Within SOGGA, BaAg2SiSe2Te2 (Fmm2, No. 42) (+1% uniaxial strain along [001]) is found to have a volume per atom of 27 Å³/atom.
V5Mn4Cu (P4/mmm, No. 123) (at 3 GPa) was studied in DFT-PBEsol, where its volume per atom equals 11 Å³/atom.
RuIn3 (P4_2/mnm, No. 136) was studied in DFT-PBEsol, where its volume per atom equals 22 Å³/atom.
Within DFT-PBEsol, Nb4V2Mo3 (P-3m1) is found to have a volume per atom of 16 Å³/atom.
Within DFT-PBEsol, LaMnSbO6 (P312) is found to have a volume per atom of 13 Å³/atom.
PtPd2Au (P4/mmm, No. 123) (+1% biaxial strain in the (001) plane) was studied in DFT-r2SCAN, where its volume per atom equals 16 Å³/atom.
Within DFT (LDA), Co2VSi2 (I4/mmm, No. 139) is found to have a volume per atom of 12 Å³/atom.
BaPdZn3 (Pm-3m, No. 221) (at 4 GPa) was studied in HSEsol, where its volume per atom equals 22 Å³/atom.